Relaxed structures from a DFT study of a neutral Bi atom on Si's site in clean Si(001)-2×1, with its top layer of As

They can include metastable forms and reference structures, such as a clean host or a free molecule. Learned potentials proposed many of the starting structures, and made any amorphous part.

A slab (As16BiH32Si207, net moment 1 μB), relaxed in r2SCAN+rVV10 with the first 64 atoms held:
256
Lattice="15.3748 0 0 0 15.3748 0 0 0 32.5" pbc="T T F"
H 1.133 1.922 6
H 2.711 1.922 6
H 4.977 1.922 6
H 6.554 1.922 6
H 8.82 1.922 6
H 10.398 1.922 6
H 12.664 1.922 6
H 14.242 1.922 6
H 1.133 5.766 6
H 2.711 5.766 6
H 4.977 5.766 6
H 6.554 5.766 6
H 8.82 5.766 6
H 10.398 5.766 6
H 12.664 5.766 6
H 14.242 5.766 6
H 1.133 9.609 6
H 2.711 9.609 6
H 4.977 9.609 6
H 6.554 9.609 6
H 8.82 9.609 6
H 10.398 9.609 6
H 12.664 9.609 6
H 14.242 9.609 6
H 1.133 13.453 6
H 2.711 13.453 6
H 4.977 13.453 6
H 6.554 13.453 6
H 8.82 13.453 6
H 10.398 13.453 6
H 12.664 13.453 6
H 14.242 13.453 6
Si 0 1.922 6.968
Si 3.844 1.922 6.968
Si 7.687 1.922 6.968
Si 11.531 1.922 6.968
Si 0 5.766 6.968
Si 3.844 5.766 6.968
Si 7.687 5.766 6.968
Si 11.531 5.766 6.968
Si 0 9.609 6.968
Si 3.844 9.609 6.968
Si 7.687 9.609 6.968
Si 11.531 9.609 6.968
Si 0 13.453 6.968
Si 3.844 13.453 6.968
Si 7.687 13.453 6.968
Si 11.531 13.453 6.968
Si 0 0 8.327
Si 3.844 0 8.327
Si 7.687 0 8.327
Si 11.531 0 8.327
Si 0 3.844 8.327
Si 3.844 3.844 8.327
Si 7.687 3.844 8.327
Si 11.531 3.844 8.327
Si 0 7.687 8.327
Si 3.844 7.687 8.327
Si 7.687 7.687 8.327
Si 11.531 7.687 8.327
Si 0 11.531 8.327
Si 3.844 11.531 8.327
Si 7.687 11.531 8.327
Si 11.531 11.531 8.327
Si 1.922 0 9.68
Si 5.766 0 9.687
Si 9.609 0 9.68
Si 13.453 0 9.681
Si 1.922 3.843 9.681
Si 5.766 3.843 9.689
Si 9.609 3.843 9.681
Si 13.453 3.843 9.688
Si 1.922 7.687 9.681
Si 5.766 7.687 9.689
Si 9.609 7.687 9.681
Si 13.453 7.687 9.688
Si 1.922 11.532 9.681
Si 5.766 11.532 9.689
Si 9.609 11.532 9.681
Si 13.453 11.532 9.688
Si 1.922 1.921 11.037
Si 9.609 1.92 11.037
Si 13.453 1.917 11.043
Si 1.922 5.765 11.037
Si 9.61 5.765 11.037
Si 13.453 5.766 11.05
Si 1.922 9.61 11.037
Si 9.61 9.61 11.037
Si 13.453 9.609 11.05
Si 1.922 13.454 11.037
Si 9.609 13.454 11.037
Si 13.453 13.458 11.043
Si 5.766 1.92 11.05
Si 5.766 5.765 11.051
Si 5.766 9.61 11.051
Si 5.765 13.455 11.05
Si 0.004 1.916 12.397
Si 3.836 1.919 12.403
Si 7.696 1.92 12.403
Si 11.527 1.916 12.397
Si 0.008 5.765 12.403
Si 3.835 5.764 12.403
Si 7.696 5.764 12.403
Si 11.523 5.765 12.402
Si 0.008 9.61 12.402
Si 3.835 9.611 12.403
Si 7.696 9.611 12.403
Si 11.524 9.61 12.403
Si 0.004 13.459 12.397
Si 3.836 13.455 12.403
Si 7.695 13.455 12.403
Si 11.527 13.459 12.397
Si 0.014 0 13.765
Si 3.831 0 13.767
Si 7.7 0 13.767
Si 11.517 0 13.765
Si 0.006 3.836 13.752
Si 3.83 3.841 13.761
Si 7.702 3.841 13.761
Si 11.526 3.836 13.752
Si 0.013 7.687 13.762
Si 3.829 7.687 13.76
Si 7.702 7.687 13.76
Si 11.518 7.687 13.762
Si 0.005 11.539 13.752
Si 3.829 11.534 13.761
Si 7.701 11.534 13.761
Si 11.525 11.539 13.752
Si 5.766 0 15.101
Si 13.453 0 15.096
Si 1.911 3.829 15.134
Si 5.766 3.84 15.094
Si 9.621 3.829 15.134
Si 13.453 3.842 15.094
Si 5.766 7.687 15.089
Si 13.453 7.687 15.096
Si 1.91 11.546 15.134
Si 5.765 11.535 15.094
Si 9.62 11.546 15.134
Si 13.453 11.533 15.094
Si 1.924 0 15.156
Si 9.608 0 15.156
Si 1.922 7.687 15.15
Si 9.609 7.687 15.15
Si 13.453 1.923 16.445
Si 5.766 5.764 16.436
Si 13.453 5.764 16.444
Si 5.765 9.611 16.436
Si 13.452 9.61 16.444
Si 13.453 13.452 16.445
Si 1.924 1.922 16.527
Si 5.766 1.923 16.45
Si 9.607 1.921 16.527
Si 1.905 5.748 16.5
Si 9.627 5.748 16.5
Si 1.904 9.627 16.5
Si 9.626 9.627 16.5
Si 1.924 13.454 16.527
Si 5.765 13.451 16.45
Si 9.607 13.453 16.527
Si 11.573 1.923 17.844
Si 15.333 1.923 17.844
Si 3.866 5.728 17.806
Si 7.666 5.726 17.804
Si 11.574 5.764 17.846
Si 15.332 5.765 17.846
Si 3.865 9.649 17.804
Si 7.665 9.647 17.805
Si 11.574 9.609 17.846
Si 15.332 9.61 17.846
Si 11.573 13.452 17.844
Si 15.333 13.452 17.844
Si 3.889 1.923 17.854
Si 7.642 1.921 17.853
Si 3.889 13.454 17.853
Si 7.642 13.452 17.854
Si 3.703 7.69 19.043
Si 7.829 7.686 19.042
Si 3.91 0.001 19.216
Si 7.621 -0.001 19.216
Si 11.59 0 19.201
Si 15.315 0 19.201
Si 3.91 3.844 19.22
Si 7.62 3.843 19.219
Si 11.593 3.844 19.206
Si 15.312 3.844 19.206
Si 11.611 7.686 19.209
Si 15.295 7.688 19.209
Si 3.911 11.532 19.219
Si 7.621 11.531 19.22
Si 11.594 11.53 19.205
Si 15.313 11.531 19.206
Si 1.921 0 20.439
Si 9.61 -0.001 20.439
Si 1.92 3.843 20.441
Si 9.61 3.842 20.441
Si 1.921 11.532 20.441
Si 9.611 11.531 20.441
Si 1.878 7.688 20.46
Si 9.653 7.686 20.46
Si 5.765 0 20.712
Si 13.453 0 20.678
Si 5.766 3.809 20.722
Si 13.453 3.842 20.689
Si 13.453 7.687 20.689
Si 13.453 11.532 20.689
Si 5.765 11.565 20.721
Bi 5.766 7.686 20.755
Si 1.92 1.922 21.745
Si 9.612 1.92 21.745
Si 1.919 13.454 21.744
Si 9.611 13.453 21.745
Si 1.933 5.757 21.758
Si 9.597 5.756 21.759
Si 1.934 9.619 21.759
Si 9.598 9.617 21.758
Si 5.766 1.906 22.132
Si 13.453 1.916 22.09
Si 13.453 5.767 22.094
Si 13.453 9.608 22.094
Si 5.765 13.468 22.132
Si 13.452 13.459 22.09
Si 5.766 5.524 22.353
Si 5.765 9.848 22.35
Si 0.164 1.917 23.259
Si 3.655 1.923 23.285
Si 7.878 1.921 23.285
Si 11.369 1.916 23.259
Si 0.167 5.762 23.267
Si 11.364 5.76 23.267
Si 0.166 9.615 23.267
Si 11.364 9.612 23.267
Si 0.163 13.459 23.259
Si 3.653 13.453 23.285
Si 7.876 13.451 23.284
Si 11.367 13.457 23.259
Si 3.626 5.729 23.354
Si 7.904 5.727 23.355
Si 3.627 9.647 23.354
Si 7.904 9.644 23.353
As 0.626 0 24.691
As 3.179 0 24.704
As 8.351 -0.001 24.704
As 10.904 -0.001 24.692
As 0.582 3.832 24.702
As 10.95 3.83 24.702
As 0.612 7.689 24.701
As 3.168 7.688 24.747
As 8.362 7.686 24.747
As 10.919 7.686 24.701
As 0.582 11.545 24.702
As 10.948 11.542 24.701
As 3.13 3.811 24.751
As 8.403 3.808 24.752
As 3.129 11.566 24.751
As 8.401 11.563 24.75

A slab (As16BiH32Si207, net moment 0.7 μB), relaxed in r2SCAN+rVV10 with the first 64 atoms held:
256
Lattice="15.3748 0 0 0 15.3748 0 0 0 32.5" pbc="T T F"
H 1.133 1.922 6
H 2.711 1.922 6
H 4.977 1.922 6
H 6.554 1.922 6
H 8.82 1.922 6
H 10.398 1.922 6
H 12.664 1.922 6
H 14.242 1.922 6
H 1.133 5.766 6
H 2.711 5.766 6
H 4.977 5.766 6
H 6.554 5.766 6
H 8.82 5.766 6
H 10.398 5.766 6
H 12.664 5.766 6
H 14.242 5.766 6
H 1.133 9.609 6
H 2.711 9.609 6
H 4.977 9.609 6
H 6.554 9.609 6
H 8.82 9.609 6
H 10.398 9.609 6
H 12.664 9.609 6
H 14.242 9.609 6
H 1.133 13.453 6
H 2.711 13.453 6
H 4.977 13.453 6
H 6.554 13.453 6
H 8.82 13.453 6
H 10.398 13.453 6
H 12.664 13.453 6
H 14.242 13.453 6
Si 0 1.922 6.968
Si 3.844 1.922 6.968
Si 7.687 1.922 6.968
Si 11.531 1.922 6.968
Si 0 5.766 6.968
Si 3.844 5.766 6.968
Si 7.687 5.766 6.968
Si 11.531 5.766 6.968
Si 0 9.609 6.968
Si 3.844 9.609 6.968
Si 7.687 9.609 6.968
Si 11.531 9.609 6.968
Si 0 13.453 6.968
Si 3.844 13.453 6.968
Si 7.687 13.453 6.968
Si 11.531 13.453 6.968
Si 0 0 8.327
Si 3.844 0 8.327
Si 7.687 0 8.327
Si 11.531 0 8.327
Si 0 3.844 8.327
Si 3.844 3.844 8.327
Si 7.687 3.844 8.327
Si 11.531 3.844 8.327
Si 0 7.687 8.327
Si 3.844 7.687 8.327
Si 7.687 7.687 8.327
Si 11.531 7.687 8.327
Si 0 11.531 8.327
Si 3.844 11.531 8.327
Si 7.687 11.531 8.327
Si 11.531 11.531 8.327
Si 1.922 0 9.674
Si 5.766 0 9.688
Si 9.609 0 9.679
Si 13.453 0 9.688
Si 1.922 3.843 9.68
Si 5.766 3.843 9.689
Si 9.609 3.843 9.681
Si 13.453 3.843 9.689
Si 1.922 7.687 9.679
Si 5.766 7.687 9.689
Si 9.609 7.687 9.681
Si 13.453 7.687 9.689
Si 1.922 11.531 9.68
Si 5.766 11.532 9.689
Si 9.609 11.532 9.681
Si 13.453 11.531 9.689
Si 1.922 1.918 11.03
Si 9.61 1.92 11.036
Si 1.922 5.766 11.035
Si 9.609 5.765 11.037
Si 1.922 9.609 11.035
Si 9.609 9.61 11.037
Si 1.921 13.457 11.03
Si 9.609 13.454 11.036
Si 5.766 1.921 11.052
Si 13.453 1.92 11.051
Si 5.765 5.766 11.052
Si 13.453 5.766 11.052
Si 5.765 9.609 11.052
Si 13.453 9.609 11.052
Si 5.766 13.455 11.051
Si 13.452 13.453 11.052
Si 0.013 1.917 12.398
Si 3.832 1.916 12.398
Si 7.698 1.921 12.404
Si 11.522 1.919 12.403
Si 0.01 5.766 12.402
Si 3.833 5.765 12.402
Si 7.697 5.766 12.403
Si 11.522 5.764 12.403
Si 0.01 9.61 12.402
Si 3.834 9.609 12.402
Si 7.696 9.61 12.403
Si 11.522 9.609 12.403
Si 0.012 13.458 12.398
Si 3.831 13.458 12.398
Si 7.697 13.456 12.403
Si 11.52 13.454 12.404
Si 0.014 0.001 13.764
Si 3.829 -0.001 13.764
Si 7.702 0.001 13.765
Si 11.516 -0.001 13.765
Si 0.023 3.837 13.752
Si 3.822 3.837 13.752
Si 7.703 3.843 13.761
Si 11.517 3.842 13.76
Si 0.016 7.688 13.761
Si 3.827 7.687 13.761
Si 7.699 7.688 13.762
Si 11.519 7.686 13.762
Si 0.022 11.538 13.752
Si 3.82 11.537 13.752
Si 7.701 11.533 13.76
Si 11.515 11.532 13.761
Si 5.766 0 15.095
Si 13.453 0 15.095
Si 5.757 3.829 15.075
Si 13.463 3.829 15.075
Si 5.764 7.688 15.091
Si 13.455 7.687 15.091
Si 5.755 11.546 15.075
Si 13.461 11.546 15.075
Si 1.922 0 15.153
Si 9.609 0 15.156
Si 1.922 3.841 15.152
Si 9.611 3.843 15.154
Si 1.922 7.687 15.156
Si 9.609 7.687 15.15
Si 1.921 11.534 15.152
Si 9.607 11.531 15.154
Si 5.764 1.921 16.442
Si 13.456 1.92 16.442
Si 5.745 5.749 16.415
Si 13.475 5.749 16.416
Si 5.743 9.625 16.416
Si 13.474 9.625 16.416
Si 5.763 13.455 16.442
Si 13.454 13.454 16.442
Si 1.921 1.922 16.526
Si 9.609 1.924 16.529
Si 1.924 5.762 16.526
Si 9.611 5.767 16.526
Si 1.92 9.612 16.526
Si 9.607 9.608 16.526
Si 1.922 13.452 16.526
Si 9.609 13.45 16.529
Si 3.888 1.921 17.845
Si 7.642 1.92 17.845
Si 11.577 1.922 17.845
Si 15.331 1.919 17.845
Si 7.618 5.73 17.809
Si 11.603 5.731 17.808
Si 3.889 5.763 17.844
Si 15.332 5.759 17.845
Si 3.886 9.616 17.845
Si 7.616 9.644 17.808
Si 11.6 9.645 17.809
Si 15.329 9.612 17.844
Si 3.888 13.456 17.845
Si 7.641 13.453 17.845
Si 11.577 13.454 17.845
Si 15.33 13.453 17.845
Si 7.372 7.688 19.065
Si 11.846 7.687 19.065
Si 3.908 0.001 19.207
Si 7.62 0 19.209
Si 11.599 0 19.209
Si 15.31 -0.001 19.207
Si 3.906 3.843 19.206
Si 7.613 3.838 19.213
Si 11.606 3.842 19.213
Si 15.315 3.839 19.207
Si 3.889 7.689 19.202
Si 15.329 7.686 19.201
Si 3.904 11.536 19.207
Si 7.613 11.533 19.213
Si 11.606 11.537 19.213
Si 15.313 11.532 19.206
Si 1.922 0 20.435
Si 9.609 0 20.433
Si 1.923 3.841 20.436
Si 9.609 3.786 20.423
Si 1.922 7.687 20.438
Bi 9.609 7.687 20.414
Si 1.921 11.534 20.436
Si 9.609 11.589 20.423
Si 5.764 0 20.697
Si 13.455 0 20.697
Si 5.758 3.836 20.7
Si 13.461 3.836 20.7
Si 5.706 7.689 20.724
Si 13.513 7.686 20.724
Si 5.757 11.538 20.7
Si 13.461 11.538 20.7
Si 1.923 1.92 21.74
Si 1.923 5.764 21.737
Si 1.92 9.611 21.737
Si 1.921 13.455 21.74
Si 9.609 1.896 21.756
Si 9.61 13.479 21.756
Si 9.612 5.56 21.892
Si 9.607 9.815 21.892
Si 5.763 1.918 22.113
Si 13.458 1.917 22.113
Si 5.752 5.753 22.116
Si 13.466 5.751 22.118
Si 5.752 9.623 22.118
Si 13.467 9.622 22.116
Si 5.761 13.458 22.113
Si 13.456 13.457 22.113
Si 0.181 1.921 23.27
Si 3.665 1.918 23.271
Si 7.858 1.917 23.28
Si 11.361 1.915 23.28
Si 7.824 5.74 23.332
Si 11.396 5.737 23.335
Si 0.188 5.761 23.274
Si 3.658 5.761 23.273
Si 0.186 9.614 23.273
Si 3.656 9.614 23.274
Si 7.823 9.638 23.335
Si 11.394 9.634 23.332
Si 0.179 13.457 23.271
Si 3.663 13.454 23.27
Si 7.858 13.46 23.28
Si 11.361 13.458 23.28
As 0.645 0.001 24.7
As 3.198 -0.001 24.7
As 8.33 0 24.708
As 10.888 0 24.708
As 0.649 3.841 24.702
As 3.201 3.838 24.701
As 8.324 3.81 24.749
As 0.645 7.687 24.699
As 3.198 7.687 24.698
As 8.334 7.688 24.714
As 10.885 7.687 24.714
As 0.643 11.537 24.701
As 3.195 11.534 24.702
As 8.326 11.569 24.75
As 10.895 11.565 24.749
As 10.893 3.806 24.75

A slab (As16BiH32Si207, net moment 1 μB), relaxed in r2SCAN+rVV10 with the first 64 atoms held:
256
Lattice="15.3748 0 0 0 15.3748 0 0 0 32.5" pbc="T T F"
H 1.133 1.922 6
H 2.711 1.922 6
H 4.977 1.922 6
H 6.554 1.922 6
H 8.82 1.922 6
H 10.398 1.922 6
H 12.664 1.922 6
H 14.242 1.922 6
H 1.133 5.766 6
H 2.711 5.766 6
H 4.977 5.766 6
H 6.554 5.766 6
H 8.82 5.766 6
H 10.398 5.766 6
H 12.664 5.766 6
H 14.242 5.766 6
H 1.133 9.609 6
H 2.711 9.609 6
H 4.977 9.609 6
H 6.554 9.609 6
H 8.82 9.609 6
H 10.398 9.609 6
H 12.664 9.609 6
H 14.242 9.609 6
H 1.133 13.453 6
H 2.711 13.453 6
H 4.977 13.453 6
H 6.554 13.453 6
H 8.82 13.453 6
H 10.398 13.453 6
H 12.664 13.453 6
H 14.242 13.453 6
Si 0 1.922 6.968
Si 3.844 1.922 6.968
Si 7.687 1.922 6.968
Si 11.531 1.922 6.968
Si 0 5.766 6.968
Si 3.844 5.766 6.968
Si 7.687 5.766 6.968
Si 11.531 5.766 6.968
Si 0 9.609 6.968
Si 3.844 9.609 6.968
Si 7.687 9.609 6.968
Si 11.531 9.609 6.968
Si 0 13.453 6.968
Si 3.844 13.453 6.968
Si 7.687 13.453 6.968
Si 11.531 13.453 6.968
Si 0 0 8.327
Si 3.844 0 8.327
Si 7.687 0 8.327
Si 11.531 0 8.327
Si 0 3.844 8.327
Si 3.844 3.844 8.327
Si 7.687 3.844 8.327
Si 11.531 3.844 8.327
Si 0 7.687 8.327
Si 3.844 7.687 8.327
Si 7.687 7.687 8.327
Si 11.531 7.687 8.327
Si 0 11.531 8.327
Si 3.844 11.531 8.327
Si 7.687 11.531 8.327
Si 11.531 11.531 8.327
Si 5.766 -0.001 9.69
Si 1.921 3.843 9.681
Si 5.766 3.843 9.69
Si 9.609 3.843 9.682
Si 13.454 3.843 9.689
Si 1.921 7.688 9.681
Si 5.766 7.689 9.69
Si 9.609 7.688 9.681
Si 13.454 7.688 9.689
Si 1.92 11.536 9.678
Si 5.766 11.533 9.69
Si 9.609 11.533 9.682
Si 13.456 11.536 9.686
Si 1.92 15.37 9.677
Si 9.609 15.373 9.681
Si 13.456 15.37 9.686
Si 1.915 1.915 11.028
Si 9.61 1.92 11.036
Si 13.461 1.915 11.043
Si 1.92 5.766 11.037
Si 9.611 5.766 11.036
Si 1.914 9.616 11.028
Si 9.609 9.612 11.036
Si 13.461 9.616 11.043
Si 1.921 13.453 11.039
Si 9.608 13.453 11.04
Si 5.765 1.92 11.051
Si 5.764 5.766 11.051
Si 13.455 5.766 11.052
Si 5.764 9.612 11.051
Si 5.765 13.453 11.055
Si 13.453 13.453 11.055
Si 0.01 1.92 12.405
Si 3.824 1.907 12.388
Si 7.697 1.919 12.404
Si 11.534 1.906 12.387
Si 0.009 5.766 12.409
Si 3.833 5.766 12.403
Si 7.696 5.766 12.401
Si 11.524 5.766 12.403
Si 0.01 9.613 12.405
Si 3.823 9.624 12.389
Si 7.695 9.613 12.404
Si 11.533 9.624 12.387
Si 0.009 13.454 12.407
Si 3.834 13.453 12.407
Si 7.695 13.453 12.408
Si 11.521 13.453 12.407
Si 3.809 3.826 13.742
Si 11.538 3.826 13.74
Si 3.809 7.704 13.742
Si 11.537 7.705 13.74
Si 0.014 0 13.769
Si 3.827 -0.001 13.768
Si 7.7 0.002 13.771
Si 0.016 3.841 13.767
Si 7.702 3.843 13.761
Si 0.015 7.691 13.768
Si 7.7 7.689 13.762
Si 0.014 11.532 13.769
Si 3.826 11.533 13.768
Si 7.7 11.531 13.77
Si 11.518 11.532 13.767
Si 11.519 15.373 13.767
Si 5.763 -0.001 15.101
Si 13.453 -0.001 15.1
Si 5.743 3.806 15.059
Si 9.635 3.805 15.115
Si 13.455 3.839 15.099
Si 5.742 7.726 15.059
Si 9.633 7.726 15.116
Si 13.455 7.691 15.099
Si 5.762 11.533 15.1
Si 13.453 11.533 15.1
Si 1.921 0 15.161
Si 1.922 3.843 15.161
Si 1.921 7.691 15.162
Si 1.92 11.533 15.161
Si 9.609 11.533 15.158
Si 9.61 15.373 15.158
Si 5.537 5.766 16.291
Si 13.455 1.92 16.449
Si 9.841 5.765 16.365
Si 13.477 5.765 16.443
Si 13.454 9.612 16.448
Si 13.452 13.454 16.45
Si 1.918 1.922 16.535
Si 5.757 1.917 16.454
Si 9.611 1.918 16.534
Si 1.902 5.767 16.535
Si 1.918 9.612 16.535
Si 5.758 9.614 16.453
Si 9.611 9.615 16.535
Si 1.921 13.453 16.536
Si 5.762 13.454 16.452
Si 9.609 13.453 16.534
Si 7.64 1.871 17.848
Si 7.639 9.661 17.849
Si 3.881 1.919 17.858
Si 11.578 1.918 17.852
Si 15.328 1.921 17.855
Si 3.839 5.768 17.873
Bi 7.644 5.766 17.856
Si 11.632 5.766 17.864
Si 15.33 5.765 17.861
Si 3.882 9.615 17.858
Si 11.577 9.616 17.852
Si 15.328 9.611 17.855
Si 3.887 13.454 17.855
Si 7.641 13.453 17.852
Si 11.575 13.454 17.852
Si 15.328 13.453 17.854
Si 15.308 0 19.217
Si 3.904 3.838 19.222
Si 11.598 3.839 19.215
Si 15.309 3.84 19.219
Si 3.904 7.697 19.224
Si 11.598 7.695 19.214
Si 15.308 7.691 19.218
Si 3.904 11.537 19.221
Si 11.593 11.535 19.216
Si 15.308 11.531 19.217
Si 7.619 11.554 19.227
Si 3.904 15.373 19.22
Si 7.62 15.353 19.226
Si 11.593 15.373 19.216
Si 7.619 3.617 19.389
Si 7.617 7.914 19.389
Si 1.918 0 20.448
Si 9.61 -0.001 20.449
Si 1.917 11.533 20.447
Si 9.61 11.534 20.449
Si 1.919 3.841 20.452
Si 9.645 3.822 20.492
Si 1.917 7.693 20.452
Si 9.644 7.71 20.491
Si 5.758 0 20.713
Si 13.449 0 20.703
Si 13.451 3.841 20.707
Si 13.451 7.691 20.706
Si 5.757 11.535 20.714
Si 13.449 11.532 20.703
Si 5.723 3.819 20.762
Si 5.722 7.717 20.763
Si 1.922 1.918 21.758
Si 9.628 1.9 21.784
Si 1.919 5.767 21.752
Si 9.604 5.766 21.762
Si 1.92 9.615 21.757
Si 9.629 9.632 21.785
Si 1.915 13.454 21.753
Si 9.609 13.454 21.757
Si 13.45 1.918 22.119
Si 5.758 5.767 22.138
Si 13.447 5.766 22.112
Si 13.45 9.614 22.119
Si 5.754 13.455 22.127
Si 13.444 13.454 22.114
Si 5.744 1.899 22.159
Si 5.744 9.635 22.159
Si 0.17 1.921 23.276
Si 3.647 1.906 23.309
Si 7.863 1.918 23.291
Si 11.368 1.906 23.309
Si 0.168 5.767 23.275
Si 3.656 5.767 23.29
Si 7.861 5.767 23.292
Si 11.355 5.765 23.284
Si 0.169 9.614 23.277
Si 3.646 9.626 23.308
Si 7.864 9.616 23.291
Si 11.369 9.625 23.309
Si 0.163 13.455 23.275
Si 3.653 13.454 23.289
Si 7.86 13.454 23.283
Si 11.354 13.453 23.286
As 0.63 3.845 24.704
As 3.181 3.843 24.719
As 8.334 3.843 24.716
As 10.888 3.843 24.715
As 0.628 7.69 24.704
As 3.18 7.69 24.719
As 8.335 7.69 24.715
As 10.889 7.687 24.715
As 0.617 11.538 24.709
As 3.168 11.543 24.728
As 8.334 11.538 24.717
As 10.891 11.545 24.73
As 0.617 15.372 24.707
As 3.168 15.364 24.728
As 8.331 15.371 24.717
As 10.889 15.361 24.731
